Calculated properties

## K₂VF₆ (potassium vanadium fluoride) [I4/mmm]
r²SCAN results
formation energy from the elements: -3.2 eV per atom

## Li₂CaGe (lithium calcium germanide) [Pnnm]
HSE06 results
calculated direct band gap: 0.82 eV
crystal density: 2.45 g/cm^3

## NaTi₂Cl₆ (sodium titanium chloride) [C2/m]
r²SCAN+U+rVV10 results
crystal density: 2.63 g/cm^3

## Sr₃Tc₂O₅(OH)₄ [C2]
r²SCAN+rVV10 results
volume: 11 Å³/atom

## Ni₄BeBH₂ [I422]
r²SCAN results
crystal density: 7.31 g/cm^3
cohesive energy: 4.32 eV per atom
electronic density of states at the Fermi level N(E_F): 0.339 per eV per atom

## BeGeF₄ [P2₁]
r²SCAN+rVV10 results
energy cost of exfoliation per unit area (ΔE_exf): 33.7 meV/Å^2

## TeSe2 [C2]
r²SCAN+D3 results
volume: 29 Å³/atom

## Hf2TiCo4Sn [I4/mmm]
r²SCAN results
net spin moment: 0.5 Bohr magnetons per atom